DFT results

According to DFT-r2SCAN, a substitutional Ba impurity at the Ga site in beta-Ga$_2$O$_3$ (tetrahedral gallium position, defect charge -1) has a distance from Ba to O (the 3 nearest O) of 2.33 Å, a stretching force constant between Ba and O (the 3 nearest O) of 8.9 eV/Å², a distance from Ba to O (the 4th nearest O) of 2.37 Å and a stretching force constant between Ba and O (the 4th nearest O) of 8.2 eV/Å².